Computed values

Task: estimate the LDA result for the (001) surface plane of alpha-CsReO4 (14.7 Å slab) (remark: doubtful: it includes the strain energy of another functional's geometry).
Answer: surface energy per unit area 0.19 J/m^2

Q: What does MACE-MPA-0 (machine-learned potential) give for the (100) surface of Cd2ZnS2Se [Imm2] (8.1 Å film)?
A: The surface energy per unit area is 0.31 J/m^2.

Task: estimate the PBE result for the (11-20) surface plane of hafnium niobium vanadium carbide (HfNb2VC4) [R3m] (6.3 Å slab).
Answer: surface energy per unit area 3.02 J/m^2

Task: estimate the r²SCAN result for the (010) surface plane of brookite TiO2 (9.2 Å slab) (remark: doubtful: it includes the strain energy of another functional's geometry).
Answer: surface energy per unit area 1.19 J/m^2
In the lab, TiO2 (brookite, Pbca) shows a mean surface energy of 1 J/m² (calorimetry).

Q: What does PBEsol give for the (010) surface plane of tantalum oxide (Ta2O5) [Cmmm] (6.5 Å slab)?
A: The surface energy per unit area is 0.78 J/m^2.

Task: estimate the rigid-ion Morse (force field) result for the (010) surface plane of zirconium oxide (ZrO2) [Pnma] (3.4 Å slab).
Answer: surface energy per unit area 1.77 J/m^2
Experimentally, ZrO2 (phase not stated) has a mean surface energy of 0.6 J/m².

Task: estimate the SevenNet-l3i5 (machine-learned potential) result for the (11-20) surface of Cd2Zn2SeTe3 [R3m] (11.1 Å film).
Answer: surface energy per unit area 0.20 J/m^2

Q: What does PBE+D3 give for the (10-10) surface plane of wurtzite ZnS (13.1 Å slab) (remark: doubtful: it includes the strain energy of another functional's geometry)?
A: The surface energy per unit area is 0.64 J/m^2.

Task: estimate the PET-OMat-S (machine-learned potential) result for the (100) surface plane of FeB-type YPt (10.4 Å slab).
Answer: surface energy per unit area 1.11 J/m^2

Task: estimate the SevenNet-0 (machine-learned potential) result for the (110) surface plane of tungsten rhenium boride (WReB) [Fmmm] (4.0 Å slab).
Answer: surface energy per unit area 2.62 J/m^2

Q: What does PBEsol give for the (010) surface plane of In2Al2N3P [Cm] (3.5 Å slab)?
A: The surface energy per unit area is 0.91 J/m^2.

Task: estimate the PET-MAD-S 1.6 (machine-learned potential) result for the (11-20) surface of CuPt-ordered InGaSb2 [R3m] (6.8 Å film).
Answer: surface energy per unit area 0.50 J/m^2

Q: What does CHGNet 0.3.0 (machine-learned potential) give for the (100) surface plane of tetragonal rutile SnO2 (9.5 Å slab)?
A: The surface energy per unit area is 0.94 J/m^2.

Task: estimate the MEAM (force field) result for the (001) surface of Li [Fm-3m] (6.5 Å film).
Answer: surface energy per unit area 0.41 J/m^2

Task: estimate the LDA result for the (0001) surface plane of titanium oxide (Ti2O3) [R-3c] (9.2 Å slab).
Answer: surface energy per unit area 2.11 J/m^2

Q: What does MEAM (force field) give for the (11-20) surface plane of Fe-Pd compound FePd [P-6m2] (8.2 Å slab)?
A: The surface energy per unit area is 2.04 J/m^2.

Q: What does LDA give for the (11-20) surface of ZrSiC2 [R3m] (9.9 Å film) (remark: doubtful: it includes the strain energy of another functional's geometry)?
A: The surface energy per unit area is 1.51 J/m^2.

Q: What does MACE-MPA-0 (machine-learned potential) give for the (001) surface of NaScSi2O6 [C2/c] (10.3 Å film)?
A: The surface energy per unit area is 1.24 J/m^2.

Task: estimate the PBEsol+D3 result for the (11-20) surface of Ga4AlSb5 [R3m] (8.8 Å film) (remark: doubtful: it includes the strain energy of another functional's geometry).
Answer: surface energy per unit area 0.72 J/m^2

Task: estimate the PET-OMat-S+D3(BJ) (machine-learned potential) result for the (11-20) surface of MgCdTe2 [P3m1] (4.5 Å film).
Answer: surface energy per unit area 0.36 J/m^2

Task: estimate the PBE result for the (001) surface plane of lutetium tantalum oxide (LuTaO4) [P2/c] (10.5 Å slab).
Answer: surface energy per unit area 1.27 J/m^2

Task: estimate the PBEsol result for the (010) surface of PdNiSi2 [P21/m] (10.2 Å film).
Answer: surface energy per unit area 1.82 J/m^2

Q: What does LDA give for the (010) surface of InGa4P5 [Cm] (3.9 Å film) (remark: doubtful: it includes the strain energy of another functional's geometry)?
A: The surface energy per unit area is 0.75 J/m^2.

Task: estimate the PBEsol result for the (110) surface plane of β-LiPb (5.0 Å slab).
Answer: surface energy per unit area 0.52 J/m^2